DFT results

With r2SCAN+rVV10, we obtain for SbSBr (space group No. 62) an electron density-of-states effective mass of 1.49 mₑ, an electron effective mass in the lightest direction of 0.26 mₑ, a maximum directional electron effective mass of 1.76 mₑ, a CB to CB+1 separation ΔE at the CBM k-point of 0.22 eV, a DOS effective mass md* for holes of 1.51 mₑ and a hole effective mass in the lightest direction of 0.87 mₑ.

Calculations on SrLi4N2 (space group No. 141) with r2SCAN+rVV10 yield an electron density-of-states effective mass of 0.30 mₑ, an electron effective mass in the lightest direction of 0.26 mₑ, a maximum directional electron effective mass of 0.34 mₑ, a CB to CB+1 separation ΔE at the CBM k-point of 1.66 eV, a DOS effective mass md* for holes of 7.30 mₑ and a hole effective mass in the lightest direction of 3.14 mₑ.